DFT results

1. amorphous Ga2O3, O atom (neighbours Ga at 1.85 Å (which has 5 O), Ga at 1.95 Å (5 O), Ga at 2.02 Å (5 O); H at 2.28 Å; 2.28 Å from the defect) at interstitial H (charge 0; as unbonded H; nearest metals Ga at 2.4 Å, Ga at 2.4 Å, Ga at 2.5 Å, Ga at 2.7 Å and Ga at 3.0 Å): r2SCAN (remark: a learned potential made the glass; this form is never the stable one in HSE06) s-orbital spin population in the atom's PAW sphere 0.004 electrons, p contribution to the atom's net spin in its projector augmented-wave (PAW) sphere 0.066 electrons
2. melt-quenched amorphous InGaZnO4 (quench rate 270 K/ps), In atom (neighbours O at 2.02, 2.09, 2.11, 2.17 and 2.22 Å; nearest metal Zn at 3.04 Å; 4.54 Å from the defect) at interstitial H (charge 0; as H on metal; nearest metals Zn at 1.7 Å, Zn at 1.9 Å, In at 2.7 Å, Ga at 2.9 Å and Ga at 3.1 Å): LAK on r2SCAN geometries (remark: a learned potential made the glass; the structure isn't a minimum in HSE06; this form is never the stable one in HSE06) s-orbital spin population in the atom's PAW sphere -0.001 electrons, p contribution to the atom's net spin in its projector augmented-wave (PAW) sphere 0.000 electrons, spin-up minus spin-down d occupation in the atom's PAW sphere 0.001 electrons
3. amorphous 1:2:1 indium-gallium-zinc oxide, H atom (neighbours Zn at 1.69 Å (which has 4 O); nearest O at 2.30 and 2.34 Å) with the most spin in its sphere at interstitial H (charge 0; as H on metal; nearest metals Zn at 1.7 Å, Zn at 2.6 Å, Ga at 2.9 Å, Ga at 3.2 Å and Zn at 3.3 Å): HSE06 on r2SCAN geometries (remark: a learned potential made the glass; the structure isn't a minimum in HSE06; this form is never the stable one in HSE06) s-orbital spin population in the atom's PAW sphere 0.264 electrons
4. amorphous indium-zinc oxide (1:5 In:Zn), Zn atom (neighbours O at 1.94, 1.98 and 2.02 Å; H at 1.68 Å; nearest metal Zn at 2.97 Å; 1.68 Å from the defect) at interstitial H (charge 0; as H on metal; nearest metals Zn at 1.7 Å, Zn at 1.7 Å, In at 2.8 Å, Zn at 3.0 Å and In at 3.0 Å): HSE06 on r2SCAN geometries (remark: a learned potential made the glass; the structure isn't a minimum in HSE06; this form is never the stable one in HSE06) s-orbital spin population in the atom's PAW sphere -0.001 electrons, p contribution to the atom's net spin in its projector augmented-wave (PAW) sphere 0.013 electrons, spin-up minus spin-down d occupation in the atom's PAW sphere 0.027 electrons
5. amorphous In-Ga-Zn oxide (In:Ga:Zn = 10:1:1), O atom (neighbours In at 2.05 Å (which has 3 O), In at 2.07 Å (5 O), In at 2.08 Å (5 O); 2.78 Å from the defect) at an O vacancy (charge +1; the missing O was bonded to 3 In; nearest metals In at 1.7 Å, In at 2.2 Å, In at 2.3 Å, In at 3.2 Å and In at 3.6 Å): LAK on r2SCAN geometries (remark: a learned potential made the glass; this form is never the stable one in HSE06) s-orbital spin population in the atom's PAW sphere 0.004 electrons, p contribution to the atom's net spin in its projector augmented-wave (PAW) sphere 0.059 electrons
6. amorphous Ga-Zn oxide (Ga:Zn = 1:1), H atom (neighbours Zn at 1.76 Å (which has 4 O); nearest O at 2.22 and 2.44 Å) with the most spin in its sphere at interstitial H (charge 0; as H on metal; nearest metals Zn at 1.8 Å, Ga at 2.6 Å, Ga at 2.7 Å, Ga at 2.8 Å and Ga at 2.9 Å): r2SCAN (remark: a learned potential made the glass; this form is never the stable one in HSE06) s-orbital spin population in the atom's PAW sphere 0.280 electrons
7. amorphous 2:1:3 indium-gallium-zinc oxide, In atom (neighbours O at 2.07, 2.16, 2.26, 2.29 and 2.60 Å; nearest metal Zn at 2.97 Å; 1.76 Å from the defect) with the most spin in its sphere at an O vacancy (charge +1; the missing O was bonded to 2 In and 2 Zn; nearest metals In at 1.8 Å, Zn at 1.8 Å, Zn at 2.4 Å, In at 2.4 Å and Zn at 3.7 Å): r2SCAN (remark: a learned potential made the glass; it may ionize in a larger cell; this form is never the stable one in HSE06) s-orbital spin population in the atom's PAW sphere 0.105 electrons, p contribution to the atom's net spin in its projector augmented-wave (PAW) sphere 0.075 electrons, spin-up minus spin-down d occupation in the atom's PAW sphere 0.006 electrons
8. amorphous In-Ga-Zn oxide (In:Ga:Zn = 3:2:1), Ga atom (neighbours O at 1.83 and 1.83 Å; H at 1.76 Å; nearest metal Zn at 2.81 Å; 1.76 Å from the defect) with the most spin in its sphere at an O vacancy holding one H (charge 0; as H on metal; the missing O was bonded to 2 In and 1 Ga; nearest metals Ga at 1.9 Å, In at 2.0 Å, In at 2.3 Å, Ga at 3.3 Å and Zn at 3.4 Å): HSE06 on r2SCAN geometries (remark: a learned potential made the glass; it may ionize in a larger cell; this form is never the stable one in HSE06) s-orbital spin population in the atom's PAW sphere 0.161 electrons, p contribution to the atom's net spin in its projector augmented-wave (PAW) sphere 0.121 electrons, spin-up minus spin-down d occupation in the atom's PAW sphere 0.006 electrons
9. amorphous Ga-Zn oxide (Ga:Zn = 1:2), O atom (neighbours Ga at 1.81 Å (which has 4 O), Zn at 1.86 Å (2 O), Zn at 1.96 Å (4 O); 5.73 Å from the defect) at an O vacancy holding one H (charge 0; as H on metal; the missing O was bonded to 1 Ga and 2 Zn; nearest metals Ga at 1.8 Å, Zn at 1.9 Å, Zn at 2.1 Å, Zn at 3.0 Å and Ga at 3.4 Å): LAK on r2SCAN geometries (remark: a learned potential made the glass; this form is never the stable one in HSE06) s-orbital spin population in the atom's PAW sphere 0.005 electrons, p contribution to the atom's net spin in its projector augmented-wave (PAW) sphere 0.052 electrons
10. amorphous In-Ga oxide (In:Ga = 1:2), O atom (neighbours Ga at 1.83 Å (which has 4 O), Ga at 1.87 Å (3 O), Ga at 1.92 Å (4 O); 3.03 Å from the defect) at an O vacancy (charge +1; the missing O was bonded to 2 In and 2 Ga; nearest metals Ga at 1.8 Å, In at 2.1 Å, In at 2.2 Å, Ga at 2.5 Å and Ga at 3.8 Å): HSE06 on r2SCAN geometries (remark: a learned potential made the glass; this form is never the stable one in HSE06) s-orbital spin population in the atom's PAW sphere 0.005 electrons, p contribution to the atom's net spin in its projector augmented-wave (PAW) sphere 0.070 electrons
11. amorphous 5:1:6 indium-gallium-zinc oxide, In atom (neighbours O at 2.05, 2.07 and 2.12 Å; nearest metal Zn at 2.73 Å; 1.63 Å from the defect) with the most spin in its sphere at an O vacancy (charge +1; the missing O was bonded to 1 In and 3 Zn; nearest metals In at 1.6 Å, Zn at 2.0 Å, Zn at 2.2 Å, Zn at 2.6 Å and Zn at 3.0 Å): HSE06 on r2SCAN geometries (remark: a learned potential made the glass; this form is never the stable one in HSE06) s-orbital spin population in the atom's PAW sphere 0.102 electrons, p contribution to the atom's net spin in its projector augmented-wave (PAW) sphere 0.085 electrons, spin-up minus spin-down d occupation in the atom's PAW sphere 0.010 electrons
12. amorphous Ga-Zn oxide (Ga:Zn = 2:1), Ga atom (neighbours O at 1.81, 1.83 and 1.84 Å; nearest metal Ga at 2.88 Å; 1.81 Å from the defect) at an O vacancy (charge +1; the missing O was bonded to 2 Ga and 1 Zn; nearest metals Ga at 1.4 Å, Ga at 1.8 Å, Zn at 2.6 Å, Ga at 3.5 Å and Zn at 3.6 Å): HSE06 on r2SCAN geometries (remark: a learned potential made the glass; this form is never the stable one in HSE06) s-orbital spin population in the atom's PAW sphere 0.050 electrons, p contribution to the atom's net spin in its projector augmented-wave (PAW) sphere 0.080 electrons, spin-up minus spin-down d occupation in the atom's PAW sphere 0.016 electrons